Calculated properties

- bare tungsten(110), tricarbonyl(cycloheptatriene)molybdenum adsorbed on a full inhibitor layer of trimethoxy(propyl)silane (bound by Si(nPr)(OMe)3 → SiC5H13O2* + CH2O* + ½ H2; 2.0 per nm²), less one molecule per cell,, lateral cell area: 1.48 nm²: optB88-vdW//r²SCAN+rVV10 (remark: not checked against measurements; the adsorbed molecule has taken so much charge that it has all but reacted; the reference layer relaxed to a lower form) molecular adsorption energy (negative if bound) -4.77 eV
- OH-terminated a-WO₃ (4.1 OH/nm²) as a model for tungsten native oxide, tris(acetylacetonato)ruthenium adsorbed, lateral cell area: 1.46 nm²: r²SCAN+rVV10 (remark: not checked against measurements; one patch of a glass that a learned potential made) molecular adsorption energy (negative if bound) -1.48 eV
- bare ruthenium(0001), HfCl4 adsorbed on a full inhibitor layer of benzaldehyde (bound by benzaldehyde → C7H5O* + ½ H2; 2.5 per nm²), lateral cell area: 1.57 nm²: r²SCAN+rVV10 (remark: not checked against measurements; the inhibitors move aside, over an unknown barrier) molecular adsorption energy (negative if bound) -1.31 eV
- amorphous Al2O3 with 7.2 OH per nm², Si3H8 adsorbed, 1.11 nm² cell: HSE06-D3(BJ)//r²SCAN+rVV10 (remark: not checked against measurements; includes a surface proton's move; one patch of a glass that a learned potential made; the slab has a lower form) molecular adsorption energy (negative if bound) -1.01 eV
- NH₂/NH-terminated amorphous Si₃N₄ (4.3 NH₂/nm², 4.3 NH/nm²), MoO2Cl2 adsorbed on a full inhibitor layer of methanesulfonic acid (bound by MeSO3H + NH2* → CH3SO3* + NH3; 3.4 per nm²), less one molecule per cell,, lateral cell area: 1.16 nm²: HSE06-D3(BJ)//r²SCAN+rVV10 (remark: not checked against measurements; one patch of a glass that a learned potential made; the slab has a lower form) molecular adsorption energy (negative if bound) -1.21 eV
- OH-terminated amorphous HfO₂ (6.7 OH nm⁻²), H2O adsorbed on a full inhibitor layer of 3-hexyne (bound by hexyne + H* → C6H11*; 2.5 per nm²), lateral cell area: 1.19 nm²: ωB97M-V//r²SCAN+rVV10 (remark: r2SCAN+rVV10 missed its lab check on layers' densities and losses; one patch of a glass that a learned potential made) molecular adsorption energy (negative if bound) -1.02 eV
- methylated amorphous SiO2 (a model of SiOCH), with 2.8 Si-CH3 and 1.4 OH per nm², HfCl4 adsorbed on a full inhibitor layer of bis(dimethylamino)dimethylsilane (bound by SiMe2(NMe2)2 + H* → SiC4H12N* + C2H7N; 0.7 per nm²), 1.45 nm² cell: r²SCAN+rVV10 (remark: not checked against measurements; one patch of a glass that a learned potential made; the slab may have a lower form) molecular adsorption energy (negative if bound) -0.48 eV
- bare TiN(100), MoO2Cl2 adsorbed on a full inhibitor layer of benzenethiol (bound by PhSH → C6H5S* + ½ H2; 2.8 per nm²), 1.78 nm² cell: optB88-vdW//r²SCAN+rVV10 (remark: not checked against measurements) molecular adsorption energy (negative if bound) -1.36 eV
- OH-terminated amorphous TiO₂ (4.1 OH nm⁻²), tricarbonyl(1,3-cyclohexadiene)ruthenium adsorbed, lateral cell area: 1.46 nm²: HSE06-D3(BJ)//r²SCAN+rVV10 (remark: not checked against measurements; one patch of a glass that a learned potential made) molecular adsorption energy (negative if bound) -1.12 eV
- bare molybdenum(110), MoO2Cl2 adsorbed on a full inhibitor layer of trimethylamine (bound by NMe3 → C3H8N* + ½ H2; 3.3 per nm²), less one molecule per cell,, lateral cell area: 1.54 nm²: optB88-vdW//r²SCAN+rVV10 (remark: not checked against measurements; a better pose may have been missed; its electronic state is in doubt) molecular adsorption energy (negative if bound) -4.17 eV
- bare Cu(111), (cyclopentadienyl)tris(dimethylamido)hafnium adsorbed on a full inhibitor layer of pyridine (bound by pyridine → C5H4N* + ½ H2; 4.7 per nm²), 1.48 nm² cell: rev-vdW-DF2//r²SCAN+rVV10 (remark: not checked against measurements) molecular adsorption energy (negative if bound) -0.55 eV
- Si(100)-(2×1), with one H on each dimer atom, tetrakis(dimethylamido)hafnium adsorbed on a full inhibitor layer of butylphosphonic acid (bound by BuPO3H2 + H* → PC4H10O3* + H2; 5.1 per nm²), less one molecule per cell,, 1.18 nm² cell: r²SCAN+rVV10 (remark: not checked against measurements) molecular adsorption energy (negative if bound) -0.68 eV
- hydroxylated m-ZrO₂(1̄11) with 4.5 bridging OH/nm², MoCl5 adsorbed on a full inhibitor layer of acetylacetone (enol) (bound by Hacac + OH* → C5H7O2* + H2O; 3.0 per nm²), lateral cell area: 1.33 nm²: optB88-vdW//r²SCAN+rVV10 (remark: not checked against measurements; includes a rearrangement of the surface; the adsorbed precursor is ionized, so this holds only at about one per cell) molecular adsorption energy (negative if bound) -0.79 eV